DFT results

| crystal | symmetry | theory | result |
|---|---|---|---|
| ordered In<sub>0.2</sub>Al<sub>0.8</sub>Sb | Imm2, No. 44 | HSE06 with spin-orbit coupling | calculated E<sub>g</sub> 1.40 eV |
| Ni<sub>2</sub>CrCl<sub>6</sub> | C2/m, No. 12 | r2SCAN+U+rVV10 | exfoliation energy per unit area 13.7 meV/Å² |